DFT results

According to HISS, Zn on Hf's site near the interface of amorphous HfO2 on amorphous In3GaZn2O8 (5.4 Å into the amorphous HfO2 from interface 1, at a site bonded to 6 O) (remark: one site in one model; shallow levels aren't counted) has a stable charge state at the VBM of amorphous In3GaZn2O8 of 0.00 e and an equilibrium defect charge in the n-type limit, EF = EC of amorphous In3GaZn2O8 of -2 e.

According to PBEsol on r2SCAN+rVV10 geometries, a short-circuited TiN(111)/Al0.67Sc0.33N(0001)/TiN(111) capacitor with a wurtzite film and Ti-terminated electrodes (8 cation planes thick, ordered alloy with zigzag chains of the rarer cation, rock-salt TiN strained to fit the film, single domain, with Al in place of the metal of the electrode's first plane at its top interface, polarized toward the top interface) (remark: not checked against measurements; the electrode is strained by up to 5.6%) has an Ez in the film (+z along the out-of-plane polarization) of 4.8 MV/cm.